Relaxed structures from a DFT study of Ar on W's site at the 1/2⟨111⟩ 71° mixed dislocation in W (Im-3m)

They can include metastable forms and reference structures, such as a clean host or a free molecule. Learned potentials proposed many of the starting structures, and made any amorphous part.

The defect in the dipole's cell (ArW608), relaxed in PBEsol with the first 417 atoms held:
609
Lattice="37.532 0 -0.4553 1.2473 31.2353 0.4388 0 0 8.1959" pbc="T T T"
W 36.922 8.81 -0.157
W 36.726 13.341 -0.213
W 25.342 1.913 -0.13
W 33.29 2.059 -0.055
W 29.279 4.149 -0.1
W 21.42 4.219 -0.142
W 37.208 4.397 -0.07
W 25.363 6.362 -0.116
W 33.159 6.452 -0.11
W 17.566 6.561 -0.118
W 29.231 8.595 -0.12
W 21.526 8.669 -0.101
W 17.797 11.057 -0.054
W 37.399 0.061 0.01
W 13.908 8.953 -0.039
W 6.756 9.249 0.12
W 10.371 11.446 0.058
W 6.653 13.708 0.131
W 2.994 11.273 0.212
W 22.564 31.059 0.244
W 3.523 6.744 0.343
W 30.574 30.956 0.372
W 3.838 2.419 0.469
W 34.691 28.949 0.456
W 7.911 0.322 0.568
W 7.907 4.784 0.565
W 15.943 0.062 0.672
W 20.04 2.066 0.737
W 11.978 2.424 0.666
W 35.546 11.012 0.735
W 27.98 1.911 0.811
W 24.043 4.155 0.781
W 31.907 4.207 0.823
W 16.131 4.413 0.751
W 27.957 6.356 0.797
W 20.171 6.474 0.792
W 35.771 6.537 0.798
W 12.288 6.76 0.789
W 24.091 8.611 0.802
W 31.803 8.641 0.783
W 16.423 8.842 0.838
W 20.313 10.959 0.836
W 35.968 2.169 0.872
W 12.826 11.303 0.92
W 16.62 13.393 0.892
W 16.709 17.959 0.935
W 9.076 9.259 1.008
W 9.16 13.718 0.997
W 12.926 15.843 0.955
W 9.161 18.182 1.005
W 5.337 20.39 1.029
W 12.977 20.359 0.983
W 1.452 22.523 1.033
W 16.852 22.491 0.982
W 9.16 22.655 1.008
W 13.052 24.835 1.013
W 5.264 24.85 1.003
W 1.271 26.945 0.972
W 17.036 26.93 1.043
W 9.16 27.111 1.008
W 5.193 29.272 0.968
W 13.122 29.267 1.047
W 5.451 11.428 1.072
W 1.678 13.475 1.123
W 5.385 15.907 1.051
W 1.591 18.018 1.079
W 21.138 28.942 1.104
W 1.912 8.925 1.174
W 25.244 30.956 1.188
W 2.36 4.516 1.311
W 6.277 6.861 1.318
W 33.258 31.059 1.315
W 2.561 0.18 1.399
W 6.558 2.53 1.437
W 37.383 29.07 1.386
W 10.575 0.283 1.526
W 14.682 2.297 1.61
W 10.719 4.663 1.593
W 22.698 1.971 1.667
W 30.627 1.967 1.747
W 26.66 4.128 1.707
W 18.784 4.309 1.671
W 34.549 4.293 1.742
W 22.768 6.404 1.702
W 30.556 6.389 1.712
W 14.949 6.658 1.708
W 26.66 8.584 1.707
W 18.968 8.748 1.732
W 34.368 8.715 1.682
W 11.452 9.096 1.848
W 15.3 11.17 1.795
W 19.111 13.28 1.779
W 15.421 15.735 1.838
W 7.911 11.514 1.931
W 11.654 13.638 1.864
W 7.902 15.95 1.929
W 11.69 18.141 1.892
W 15.507 20.279 1.878
W 7.886 20.421 1.924
W 4.017 22.598 1.932
W 11.729 22.629 1.912
W 15.649 24.765 1.923
W 7.863 24.883 1.917
W 3.912 27.032 1.891
W 11.777 27.084 1.933
W 7.839 29.327 1.903
W 4.376 9.074 2.019
W 4.16 13.613 1.998
W 4.102 18.114 1.963
W 15.78 29.173 1.978
W 19.877 31.177 2.043
W 0.517 11.131 2.072
W 27.909 30.916 2.146
W 0.861 6.637 2.158
W 35.952 31.177 2.249
W 5.245 0.282 2.342
W 1.129 2.289 2.257
W 5.096 4.655 2.27
W 9.261 2.533 2.429
W 13.256 0.18 2.469
W 17.369 2.176 2.541
W 9.531 6.867 2.54
W 36.726 13.341 2.519
W 25.342 1.913 2.602
W 29.279 4.149 2.632
W 21.42 4.219 2.59
W 13.451 4.529 2.555
W 25.363 6.362 2.616
W 33.159 6.452 2.622
W 17.566 6.561 2.614
W 29.231 8.595 2.612
W 21.526 8.669 2.631
W 36.922 8.81 2.575
W 37.399 0.061 2.742
W 33.29 2.059 2.677
W 37.208 4.397 2.662
W 13.908 8.953 2.693
W 17.797 11.057 2.678
W 14.137 13.515 2.74
W 10.371 11.446 2.79
W 10.42 15.925 2.807
W 14.206 18.062 2.78
W 6.628 18.173 2.849
W 10.435 20.409 2.82
W 6.588 22.644 2.835
W 14.294 22.57 2.815
W 2.66 24.786 2.824
W 10.456 24.877 2.831
W 6.541 27.09 2.815
W 2.529 29.18 2.769
W 10.478 29.326 2.844
W 6.756 9.249 2.852
W 2.994 11.273 2.944
W 6.653 13.708 2.863
W 2.88 15.809 2.904
W 2.798 20.323 2.869
W 14.401 27.02 2.856
W 18.451 29.062 2.905
W 22.564 31.059 2.976
W 3.523 6.744 3.075
W 30.574 30.956 3.104
W 3.838 2.419 3.201
W 34.69 28.949 3.188
W 7.911 0.322 3.3
W 7.907 4.784 3.297
W 15.943 0.062 3.404
W 11.978 2.424 3.398
W 27.98 1.911 3.543
W 20.04 2.066 3.469
W 24.043 4.155 3.513
W 16.131 4.413 3.483
W 27.957 6.356 3.529
W 20.171 6.474 3.524
W 35.771 6.537 3.53
W 12.288 6.76 3.521
W 24.091 8.611 3.534
W 31.803 8.641 3.515
W 35.546 11.012 3.467
W 35.968 2.169 3.604
W 31.907 4.207 3.555
W 16.423 8.842 3.57
W 20.313 10.959 3.568
W 16.62 13.393 3.624
W 9.076 9.259 3.741
W 12.826 11.303 3.652
W 9.16 13.718 3.729
W 12.926 15.843 3.687
W 16.709 17.959 3.667
W 9.161 18.182 3.737
W 12.977 20.359 3.715
W 16.852 22.491 3.714
W 9.16 22.655 3.74
W 13.052 24.835 3.745
W 5.264 24.85 3.735
W 1.271 26.945 3.704
W 9.16 27.111 3.74
W 5.193 29.272 3.7
W 5.451 11.428 3.804
W 5.385 15.907 3.783
W 1.591 18.018 3.811
W 5.337 20.39 3.761
W 1.452 22.523 3.765
W 17.036 26.93 3.775
W 21.138 28.942 3.835
W 13.122 29.267 3.779
W 1.912 8.925 3.906
W 1.678 13.475 3.855
W 25.244 30.956 3.92
W 2.36 4.516 4.043
W 6.277 6.861 4.05
W 33.258 31.059 4.047
W 2.561 0.18 4.131
W 37.383 29.07 4.118
W 6.558 2.53 4.169
W 10.576 0.283 4.258
W 14.682 2.297 4.342
W 10.719 4.663 4.325
W 22.698 1.971 4.399
W 26.66 4.128 4.439
W 18.784 4.309 4.403
W 22.768 6.404 4.434
W 30.556 6.389 4.444
W 14.949 6.658 4.44
W 26.66 8.584 4.439
W 34.368 8.715 4.414
W 30.627 1.967 4.479
W 34.549 4.293 4.474
W 18.968 8.748 4.464
W 15.3 11.17 4.526
W 19.111 13.28 4.511
W 11.452 9.096 4.58
W 11.655 13.638 4.596
W 15.421 15.735 4.57
W 11.69 18.141 4.624
W 15.507 20.279 4.61
W 11.729 22.629 4.644
W 7.863 24.883 4.649
W 3.912 27.032 4.623
W 7.839 29.327 4.635
W 7.911 11.514 4.663
W 4.16 13.613 4.73
W 7.902 15.95 4.661
W 4.102 18.114 4.695
W 7.886 20.421 4.656
W 4.017 22.598 4.664
W 15.649 24.765 4.655
W 11.777 27.084 4.665
W 15.78 29.173 4.71
W 4.376 9.074 4.751
W 0.517 11.131 4.804
W 19.877 31.177 4.775
W 0.861 6.637 4.89
W 27.908 30.916 4.878
W 1.129 2.289 4.989
W 5.096 4.655 5.002
W 35.952 31.177 4.981
W 5.245 0.282 5.074
W 13.256 0.18 5.201
W 9.261 2.533 5.161
W 25.342 1.913 5.334
W 17.369 2.176 5.273
W 21.42 4.219 5.322
W 13.451 4.529 5.287
W 25.363 6.362 5.348
W 17.566 6.561 5.346
W 9.53 6.866 5.272
W 29.231 8.595 5.344
W 36.922 8.81 5.307
W 36.726 13.341 5.251
W 33.29 2.059 5.409
W 29.279 4.149 5.364
W 37.207 4.397 5.394
W 33.159 6.452 5.354
W 21.526 8.669 5.363
W 13.908 8.953 5.425
W 17.797 11.057 5.41
W 37.399 0.061 5.474
W 10.371 11.446 5.522
W 14.137 13.515 5.472
W 10.42 15.925 5.539
W 14.206 18.062 5.511
W 14.294 22.57 5.547
W 6.541 27.09 5.547
W 2.529 29.18 5.501
W 6.756 9.249 5.584
W 6.653 13.708 5.595
W 2.88 15.809 5.636
W 6.628 18.173 5.581
W 2.798 20.323 5.601
W 10.435 20.409 5.552
W 6.588 22.644 5.567
W 2.66 24.786 5.556
W 10.456 24.877 5.563
W 14.401 27.02 5.588
W 18.451 29.062 5.637
W 10.478 29.326 5.576
W 2.994 11.273 5.676
W 22.564 31.059 5.708
W 3.523 6.744 5.807
W 30.574 30.956 5.836
W 3.838 2.419 5.933
W 34.69 28.949 5.92
W 7.911 0.322 6.032
W 7.907 4.784 6.029
W 15.943 0.062 6.136
W 11.978 2.424 6.13
W 20.04 2.066 6.201
W 24.043 4.155 6.245
W 16.131 4.413 6.215
W 31.803 8.641 6.246
W 35.546 11.012 6.199
W 27.98 1.911 6.275
W 35.968 2.169 6.336
W 31.907 4.207 6.287
W 27.957 6.356 6.261
W 20.171 6.474 6.256
W 35.771 6.537 6.262
W 12.288 6.76 6.253
W 24.091 8.611 6.266
W 16.423 8.842 6.302
W 20.313 10.959 6.3
W 12.826 11.303 6.384
W 16.62 13.393 6.356
W 12.926 15.843 6.419
W 16.709 17.959 6.399
W 12.977 20.359 6.447
W 16.852 22.491 6.446
W 1.271 26.945 6.436
W 5.193 29.272 6.432
W 9.076 9.26 6.472
W 5.451 11.428 6.536
W 9.16 13.718 6.46
W 5.385 15.907 6.515
W 1.591 18.018 6.543
W 9.161 18.182 6.469
W 5.337 20.39 6.493
W 1.452 22.523 6.497
W 9.16 22.655 6.472
W 13.052 24.835 6.477
W 5.264 24.85 6.467
W 17.036 26.93 6.507
W 9.16 27.111 6.472
W 13.122 29.267 6.511
W 1.912 8.925 6.638
W 1.678 13.475 6.587
W 21.138 28.942 6.567
W 25.244 30.956 6.652
W 2.36 4.516 6.775
W 6.277 6.861 6.782
W 33.258 31.059 6.779
W 2.561 0.18 6.863
W 6.558 2.53 6.901
W 37.383 29.07 6.85
W 10.575 0.283 6.99
W 22.698 1.971 7.132
W 14.682 2.297 7.074
W 18.784 4.309 7.135
W 10.719 4.663 7.057
W 34.368 8.715 7.146
W 30.627 1.967 7.211
W 26.66 4.128 7.171
W 34.549 4.293 7.206
W 22.768 6.404 7.166
W 30.556 6.389 7.176
W 14.949 6.658 7.172
W 26.66 8.584 7.171
W 18.968 8.748 7.196
W 19.111 13.28 7.243
W 11.452 9.096 7.312
W 15.3 11.17 7.259
W 11.654 13.638 7.328
W 15.421 15.735 7.302
W 15.507 20.279 7.342
W 7.911 11.514 7.395
W 7.902 15.95 7.393
W 4.102 18.114 7.427
W 11.69 18.141 7.356
W 7.886 20.421 7.388
W 4.017 22.598 7.396
W 11.729 22.629 7.376
W 15.649 24.765 7.387
W 7.863 24.883 7.381
W 3.912 27.032 7.355
W 11.777 27.084 7.397
W 15.78 29.173 7.442
W 7.839 29.327 7.367
W 4.376 9.074 7.483
W 0.517 11.131 7.536
W 4.16 13.613 7.462
W 19.877 31.177 7.507
W 0.861 6.637 7.622
W 27.909 30.916 7.61
W 1.129 2.289 7.721
W 5.096 4.655 7.734
W 35.952 31.177 7.713
W 5.245 0.282 7.806
W 13.256 0.18 7.933
W 9.261 2.532 7.893
W 17.369 2.176 8.005
W 13.451 4.529 8.019
W 9.531 6.866 8.004
W 14.137 13.515 8.204
W 14.206 18.062 8.244
W 2.529 29.18 8.234
W 10.42 15.925 8.271
W 6.628 18.173 8.313
W 2.798 20.323 8.333
W 10.435 20.409 8.284
W 6.588 22.644 8.299
W 14.294 22.57 8.279
W 2.66 24.786 8.288
W 10.456 24.877 8.295
W 14.401 27.02 8.32
W 6.541 27.09 8.279
W 10.478 29.326 8.308
W 2.88 15.809 8.368
W 18.451 29.062 8.369
W 33.022 10.915 -0.154
W 25.385 10.829 -0.106
W 29.19 13.067 -0.134
W 21.613 13.177 -0.065
W 26.282 24.389 0.204
W 22.37 26.709 0.161
W 26.559 28.707 0.287
W 30.726 26.587 0.436
W 35.301 20.108 0.645
W 34.958 24.601 0.556
W 31.717 13.126 0.747
W 35.432 15.554 0.688
W 31.648 17.631 0.713
W 31.426 22.161 0.695
W 27.934 10.818 0.79
W 24.131 13.1 0.826
W 27.919 15.29 0.785
Ar 27.908 19.894 0.785
W 20.4 15.505 0.876
W 24.178 17.605 0.853
W 20.523 20.07 0.916
W 24.389 22.14 0.864
W 20.873 24.58 1.005
W 25.099 26.58 1.128
W 29.262 28.709 1.276
W 29.551 24.395 1.367
W 33.459 26.721 1.401
W 37.806 20.226 1.523
W 33.9 22.313 1.538
W 37.58 24.7 1.461
W 34.23 13.221 1.634
W 37.92 15.685 1.569
W 34.135 17.763 1.587
W 30.355 19.813 1.637
W 30.483 10.848 1.684
W 22.843 10.88 1.73
W 26.66 13.058 1.708
W 30.437 15.324 1.666
W 26.664 17.516 1.725
W 26.757 21.951 1.697
W 22.897 15.398 1.758
W 19.201 17.847 1.821
W 22.988 19.936 1.799
W 19.399 22.396 1.874
W 23.533 24.475 1.923
W 19.69 26.826 1.963
W 23.84 28.817 2.049
W 27.917 26.457 2.148
W 31.983 28.822 2.244
W 36.145 26.841 2.329
W 36.429 22.428 2.416
W 32.297 24.494 2.369
W 32.94 15.428 2.54
W 36.626 17.897 2.471
W 32.805 19.962 2.49
W 25.385 10.829 2.626
W 33.022 10.916 2.577
W 29.192 13.063 2.597
W 25.408 15.325 2.634
W 29.173 17.512 2.595
W 29.074 22.06 2.643
W 21.614 13.178 2.666
W 17.911 15.62 2.723
W 21.683 17.723 2.707
W 25.418 19.778 2.691
W 18.024 20.183 2.768
W 21.913 22.285 2.753
W 18.255 24.678 2.831
W 26.305 24.363 2.902
W 22.371 26.709 2.892
W 26.559 28.706 3.019
W 30.725 26.586 3.172
W 34.957 24.6 3.288
W 35.432 15.555 3.42
W 31.663 17.621 3.448
W 35.302 20.107 3.372
W 31.456 22.164 3.436
W 27.934 10.819 3.522
W 31.718 13.123 3.482
W 27.92 15.278 3.521
W 27.904 19.723 3.541
W 24.13 13.097 3.555
W 20.4 15.504 3.609
W 24.158 17.594 3.591
W 24.371 22.146 3.59
W 20.521 20.069 3.652
W 20.874 24.58 3.737
W 25.101 26.58 3.855
W 29.262 28.71 4.009
W 29.551 24.388 4.123
W 33.46 26.721 4.134
W 37.58 24.701 4.192
W 37.92 15.685 4.301
W 34.142 17.766 4.318
W 37.803 20.226 4.255
W 33.911 22.307 4.272
W 30.482 10.847 4.417
W 26.656 13.057 4.439
W 34.23 13.22 4.366
W 30.433 15.331 4.396
W 26.658 17.514 4.445
W 30.367 19.816 4.351
W 26.744 21.98 4.417
W 22.843 10.881 4.462
W 22.897 15.393 4.49
W 22.998 19.934 4.532
W 19.201 17.846 4.554
W 19.397 22.396 4.607
W 23.537 24.478 4.656
W 19.69 26.826 4.694
W 23.842 28.814 4.781
W 27.912 26.454 4.881
W 31.982 28.819 4.977
W 36.431 22.428 5.149
W 32.292 24.494 5.104
W 36.144 26.841 5.062
W 36.627 17.897 5.204
W 32.823 19.963 5.227
W 33.022 10.916 5.31
W 29.194 13.066 5.332
W 32.937 15.427 5.274
W 29.169 17.524 5.319
W 29.066 21.99 5.343
W 25.385 10.829 5.358
W 21.613 13.177 5.399
W 25.402 15.314 5.371
W 21.684 17.727 5.442
W 25.452 19.798 5.41
W 17.911 15.62 5.455
W 18.026 20.182 5.501
W 21.91 22.28 5.483
W 26.281 24.383 5.643
W 18.255 24.678 5.563
W 22.369 26.709 5.624
W 26.559 28.708 5.749
W 30.724 26.587 5.906
W 34.957 24.601 6.02
W 35.303 20.107 6.106
W 31.718 13.124 6.214
W 27.917 15.278 6.245
W 35.432 15.553 6.152
W 31.668 17.619 6.171
W 27.914 19.724 6.221
W 31.443 22.168 6.164
W 27.934 10.819 6.253
W 24.13 13.097 6.287
W 20.4 15.505 6.34
W 24.163 17.596 6.314
W 24.358 22.143 6.318
W 20.523 20.069 6.386
W 20.873 24.579 6.469
W 25.101 26.578 6.588
W 29.261 28.708 6.74
W 29.527 24.37 6.863
W 37.58 24.701 6.925
W 33.458 26.722 6.866
W 37.92 15.684 7.034
W 37.805 20.226 6.988
W 33.907 22.313 7.003
W 30.483 10.848 7.149
W 34.229 13.221 7.099
W 30.428 15.343 7.132
W 34.143 17.762 7.053
W 30.401 19.797 7.07
W 26.736 22.05 7.116
W 22.843 10.881 7.195
W 26.658 13.054 7.173
W 22.894 15.394 7.224
W 26.655 17.503 7.168
W 19.202 17.847 7.287
W 23.015 19.933 7.27
W 19.399 22.396 7.34
W 23.533 24.479 7.39
W 19.689 26.826 7.427
W 23.84 28.817 7.514
W 27.908 26.457 7.614
W 31.983 28.822 7.709
W 32.296 24.49 7.836
W 36.144 26.841 7.793
W 36.626 17.897 7.937
W 36.429 22.427 7.881
W 32.937 15.432 8.006
W 29.163 17.526 8.039
W 32.833 19.966 7.961
W 25.398 15.306 8.1
W 25.463 19.795 8.124
W 29.054 21.965 8.063
W 17.911 15.62 8.187
W 21.692 17.724 8.173
W 18.024 20.182 8.233
W 21.922 22.286 8.218
W 18.255 24.677 8.295
